Task: estimate the DFT-r2SCAN result for Sc6SiSe5 in C2/m.
Answer: calculated density 4.67 g cm⁻³, energy relative to competing phases -7 meV per atom, cohesive energy of the solid 5.16 eV per atom and Fermi-level density of states 0.50 per eV per atom

Task: estimate the DFT-r2SCAN result for the SmTiPt$_{6}$(113) surface in P4/mmm.
Answer: E$_{surf}$ 1.88 J/m^2

Task: estimate the DFT-r2SCAN result for CoRhAs in Pnma.
Answer: shear modulus G 63 GPa and Young's modulus E 172 GPa

Task: estimate the DFT-r2SCAN result for the NaGd$_{2}$CuS$_{4}$(130) surface in Cmcm.
Answer: valence band maximum below the vacuum level 4.65 eV

Q: What does DFT-PBEsol give for the Ir$_{2}$Sn$_{3}$(10$\bar{1}$0) surface in P6$_{3}$/mmc?
A: The E$_{surf}$ is 1.13 J/m^2.

Q: What does HSE06 with spin-orbit coupling give for NaBaIrH$_{6}$ in F$\bar{4}$3m?
A: The HSE06 linear spin-splitting constant α$_{CBM}$ is 0.20 eV Å, the Rashba character of the spin texture around the conduction band minimum in HSE06 is 0.00 %, the fraction of the CBM spin texture along a single axis (HSE06) is 50 %, the HSE06 overall share of conduction-band-edge spins along a single axis is 33 %, the valley splitting at the valence band maximum (HSE06) is 0.000 meV and the difference between the minimum direct gap and the fundamental gap (HSE06+SOC) is 0.09 eV.

Task: estimate the DFT-r2SCAN result for PdZr$_{7}$O$_{16}$ in P1.
Answer: net spin moment 0.00 μ_B/atom

Q: What does DFT-r2SCAN give for thortveitite-type Cd$_{2}$As$_{2}$O$_{7}$ in C2/m?
A: The calculated density is 5.34 g cm⁻³, the energy relative to competing phases is 7 meV per atom and the cohesive energy of the solid is 3.94 eV per atom.

Task: estimate the DFT-r2SCAN result for a F interstitial defect in B-type Dy$_{2}$O$_{3}$ (remark: with the framework broken).
Answer: binding energy E$_{b}$ of one inserted F atom 1.33 eV

Task: estimate the DFT-r2SCAN result for sulfur dissolved at low concentration in Ta$_{2}$VC$_{2}$ in R$\bar{3}$m.
Answer: enthalpy of solution of S substituting for C 0.69 eV, enthalpy of solution of S substituting for C at the solubility limit 2.80 eV and relaxation volume of S on the C site 8.9 Å3

Task: estimate the the study of doping limits (r2SCAN, against HSE06's band edges) result for Ca$_{2}$SiSe$_{4}$ in Pnma.
Answer: n-type doping limit (E$_{CBM}$ − E$_{F}$) 0.96 eV and E$_{F}$ − E$_{V}$ at the p-type doping limit 0.05 eV

Q: What does DFT-r2SCAN give for Tm3S2 in R-3m?
A: The calculated density is 8.39 g cm⁻³ and the Fermi-level density of states is 0.54 per eV per atom.